First-principles data

| compound | system | theory | remark | Et − EV (0/-2, m-HfO2) [eV] | energy of the monoclinic HfO2 CBM above the (0/-2) defect transition level [eV] | thermodynamic charge-state transition energy (0/-2) measured from the valence band top of amorphous SiO2 [eV] | thermodynamic transition level (0/-2), energy below the conduction band minimum of amorphous SiO2 [eV] |
|---|---|---|---|---|---|---|---|
| Ge on Hf's site near the interface of monoclinic HfO2(001) on amorphous SiO2 | 0.5 Å into the monoclinic HfO2 from interface 2, at a site bonded to 7 O | hybrid DFT (HSE06) | one site in one model; this method missed its lab check | 4.17 | 1.51 | 4.78 | 2.69 |